DFT results

the first transition state in the aqueous cleavage of the Zr-O bond of Zr(OH)3-OZr(OH)3 (a cluster model of ZrO2) by HF2⁻, 3 further explicit waters, etchant at 1 mol/L, a path on which the metal first binds the new group; at this point: Zr-F forms | ωB97M-V/SMD//B3LYP-D4 | Zr–O(leaving group) Wiberg bond index 0.98 | IAO charge on the central Zr atom 1.76 e | IAO atomic charge on the departing O atom -0.83 e | Wiberg bond index of the forming Zr–F bond 0.08
the fourth intermediate in the aqueous cleavage of the Zr-O bond of Zr(OH)3-OZr(OH)3 (a cluster model of ZrO2) by H3PO4, 3 further explicit waters, etchant at 1 mol/L, a path on which the metal first binds the new group; at this point: with the bond whole and a new group other than water on the metal | ωB97M-V/SMD//B3LYP-D4 | Zr–O(leaving group) Wiberg bond index 0.46 | IAO charge on the central Zr atom 1.74 e | IAO atomic charge on the departing O atom -0.82 e
first transition state in the aqueous cleavage of the Zr-O bond of ZrF3-OZr(OH)3 (a cluster model of ZrO2) by H2O2 (keeping its O-O bond), 3 further explicit waters, etchant at 1 mol/L, a path on which the metal first binds the new group; at this point: Zr-O forms | ωB97M-V/SMD//B3LYP-D4 | Zr–O(leaving group) Wiberg bond index 0.44 | IAO charge on the central Zr atom 1.95 e | IAO atomic charge on the departing O atom -0.82 e | Wiberg bond index of the forming Zr–O bond 0.05
fourth transition state in the aqueous cleavage of the Zr-O bond of Zr(OH)3-OZr(OH)3 (a cluster model of ZrO2) by HO2⁻ (keeping its O-O bond), 3 further explicit waters, etchant at 1 mol/L, a path on which the metal first binds the new group; at this point: 2 H transfers | ωB97M-V/SMD//B3LYP-D4 | Zr–O(leaving group) Wiberg bond index 0.60 | IAO charge on the central Zr atom 1.73 e | IAO atomic charge on the departing O atom -0.85 e
first intermediate in the aqueous cleavage of the Zr-O bond of Zr(OH)2F-OZr(OH)3 (a cluster model of ZrO2) by HF with H3O⁺, 3 further explicit waters, etchant at 1 mol/L, its parts already together, a path on which the metal first binds the new group; at this point: with the bond whole and a new group other than water on the metal | ωB97M-V/SMD//B3LYP-D4 | Zr–O(leaving group) Wiberg bond index 0.72 | IAO charge on the central Zr atom 1.78 e | IAO atomic charge on the departing O atom -0.80 e